Simulation summary

monoclinic LaY3Pd4O10 [Pm, #6], biaxial ε∥ = +1.2%, (001) plane; DFT-r2SCAN (remark: without LO-TO splitting); highest-frequency Γ mode without LO–TO splitting 599 cm-1
trigonal TiMoCN [P31m, #157]; DFT-PBEsol (remark: without LO-TO splitting); highest-frequency Γ mode without LO–TO splitting 782 cm-1
hexagonal NbPt3 [P6_3/mmc, #194]; DFT-PBEsol (remark: without LO-TO splitting); highest-frequency Γ mode without LO–TO splitting 190 cm-1
orthorhombic Mo5Pt3 [Cmmm, #65]; PET-MAD-S 1.6 (machine-learned potential) (remark: without LO-TO splitting); highest-frequency Γ mode without LO–TO splitting 226 cm-1
orthorhombic In2Ga2As3Sb [Amm2, #38], in the unit cell of In2Ga2P3Sb; DFT-HSE06 (remark: without LO-TO splitting); highest-frequency Γ mode without LO–TO splitting 268 cm-1
hexagonal MnCoGe [P6_3/mmc, #194]; PET-OMat-S (machine-learned potential) (remark: without LO-TO splitting); highest-frequency Γ mode without LO–TO splitting 285 cm-1
rhombohedral Nb2Cr3Mo [R-3m, #166], biaxial ε∥ = -1%, (0001) plane; DFT-PBEsol (remark: without LO-TO splitting); highest-frequency Γ mode without LO–TO splitting 406 cm-1
orthorhombic CsCuS [Cmcm, #63]; DFT-r2SCAN (remark: without LO-TO splitting); highest-frequency Γ mode without LO–TO splitting 422 cm-1
AsSeBr [P63mc]; PET-OMat-S+D3(BJ) (machine-learned potential) (remark: without LO-TO splitting); highest-frequency Γ mode without LO–TO splitting 264 cm-1
rhombohedral Ca2Zn3O5 [R-3m, #166]; DFT-PBEsol (remark: without LO-TO splitting); highest-frequency Γ mode without LO–TO splitting 563 cm-1
tetragonal Ba4Zn [I4/m, #87]; PET-OMAD-S (machine-learned potential) (remark: without LO-TO splitting); highest-frequency Γ mode without LO–TO splitting 99 cm-1
Zn3CdBi2P2N8 [P1]; DFT-PBEsol (remark: without LO-TO splitting); highest-frequency Γ mode without LO–TO splitting 917 cm-1
tetragonal TaNb2Mn3 [P4/mmm, #123]; DFT-PBEsol (remark: without LO-TO splitting); highest-frequency Γ mode without LO–TO splitting 301 cm-1
hexagonal calcium zinc oxysulfide (CaZnOS) [P6_3mc, #186]; DFT-r2SCAN (remark: without LO-TO splitting); highest-frequency Γ mode without LO–TO splitting 621 cm-1
monoclinic Sr2Mg2Ag2Si3Ge [C2, #5]; PET-MAD-S 1.6 (machine-learned potential) (remark: without LO-TO splitting); highest-frequency Γ mode without LO–TO splitting 403 cm-1
hexagonal BeZn2OTe2 [P6_3mc, #186]; DFT-r2SCAN (remark: without LO-TO splitting); highest-frequency Γ mode without LO–TO splitting 940 cm-1
orthorhombic Ag10PtAu [Fmmm, #69], biaxial ε∥ = +1.5%, (100) plane; EAM (force field) (remark: without LO-TO splitting); highest-frequency Γ mode without LO–TO splitting 182 cm-1
trigonal SrSnTeO6 [P312, #149]; PET-OMAD-S (machine-learned potential) (remark: without LO-TO splitting); highest-frequency Γ mode without LO–TO splitting 651 cm-1
SrCaTe2 [R-3m]; DFT-PBEsol (remark: without LO-TO splitting); highest-frequency Γ mode without LO–TO splitting 195 cm-1
ZrAuCd2 [P4/mmm]; DFT-HSE06 (remark: without LO-TO splitting); highest-frequency Γ mode without LO–TO splitting 190 cm-1
tetragonal MgRh2NiC [P4/mmm, #123], biaxial ε∥ = -2.4%, (110) plane; DFT-PBEsol (remark: without LO-TO splitting); highest-frequency Γ mode without LO–TO splitting 668 cm-1
rhombohedral caesium hydride (CsH) [R3m, #160]; DFT-PBEsol (remark: without LO-TO splitting); highest-frequency Γ mode without LO–TO splitting 717 cm-1
orthorhombic Rb4HCl3 [Cmmm, #65], at 8 gigapascals; DFT-r2SCAN (remark: without LO-TO splitting); highest-frequency Γ mode without LO–TO splitting 746 cm-1
full-Heusler MnCo2Al; DFT-HSE06 (remark: doubtful; without LO-TO splitting); highest-frequency Γ mode without LO–TO splitting 292 cm-1
trigonal YIn2S3 [P-3m1, #164]; DFT-r2SCAN (remark: without LO-TO splitting); highest-frequency Γ mode without LO–TO splitting 260 cm-1
tetragonal TaNiCuSi2 [I-4m2, #119]; SG4 (remark: without LO-TO splitting); highest-frequency Γ mode without LO–TO splitting 579 cm-1
Mg3Hg2Te5 [R3m]; DFT-r2SCAN (remark: without LO-TO splitting); highest-frequency Γ mode without LO–TO splitting 271 cm-1
trigonal ordered MgSe0.5Te0.5 [P3m1, #156], at 1.5 gigapascals; PET-OMAD-S (machine-learned potential) (remark: without LO-TO splitting); highest-frequency Γ mode without LO–TO splitting 300 cm-1
tetragonal Sr4PbSe5 [I4/m, #87], in the unit cell of Sr4PbS5; DFT-r2SCAN (remark: without LO-TO splitting); highest-frequency Γ mode without LO–TO splitting 185 cm-1
Mo2P3 [P-6m2], +1.5% biaxial strain in the (0001) plane; HISS (remark: without LO-TO splitting); highest-frequency Γ mode without LO–TO splitting 606 cm-1
monoclinic Hg3In3As2PSe3 [Cm, #8], biaxial ε∥ = +1.5%, (010) plane; DFT-PBEsol (remark: without LO-TO splitting); highest-frequency Γ mode without LO–TO splitting 305 cm-1
trigonal RbKZrF6 [P312, #149]; DFT-r2SCAN (remark: without LO-TO splitting); highest-frequency Γ mode without LO–TO splitting 567 cm-1